According to DFT (PBEsol), a substitutional Ni impurity at the Ga site in Ga₂Se₂Te [I4₁md] (site fraction 1/16) has a total spin moment per cell of 1 μ_B and a largest local magnetic moment (spin contribution) of 0.524 μ_B.

According to HSE12s, a substitutional Hf impurity at the Sc site in ScMnAsO [P4/nmm] (site fraction 1/8) (remark: doubtful) has a total spin moment per cell of 34.97 μ_B.

At the r²SCAN+rVV10 level, a substitutional Ir impurity at the Hf site in tetragonal strontium hafnate (site fraction 1/8) shows a total spin moment per cell of 1 μ_B and a largest local magnetic moment (spin contribution) of 0.545 μ_B.

According to r²SCAN+rVV10, a neutral O vacancy (site 2 of 5) in ZnFePO5 [P-1] (32-atom cell) has a total spin moment per cell of 0.000 μ_B and a largest local magnetic moment (spin contribution) of 3.930 μ_B.

At the r2SCAN meta-GGA level, Cr substituting for Hf in HfO2 [P42/nmc] (1 in 8) shows a total spin moment per cell of 2 μ_B and a largest local magnetic moment (spin contribution) of 1.730 μ_B.

At the PBEsol+SOC level, a substitutional Br impurity at the O site in reidite (zirconium silicate) (site fraction 1/16) shows a total spin moment per cell of 0.999 μ_B, a largest local magnetic moment (spin contribution) of 0.503 μ_B and a maximum absolute site-resolved orbital moment m_orb of 0.037 μ_B.

At the PBEsol+SOC level, Nb substituting for Ge (4-fold site) in Ge3N4 [I41/amd] (1 in 12) (remark: doubtful: the moment doesn't fit the electron count, so bands are partly filled on this k-mesh) shows a total spin moment per cell of 0.742 μ_B, a largest local magnetic moment (spin contribution) of 0.402 μ_B and a maximum absolute site-resolved orbital moment m_orb of 0.028 μ_B.

According to DFT (PBEsol), a substitutional Zr impurity at the Sc site in KNa₂ScBr₆ [R3] (site fraction 1/4) has a total spin moment per cell of 1 μ_B and a largest local magnetic moment (spin contribution) of 0.620 μ_B.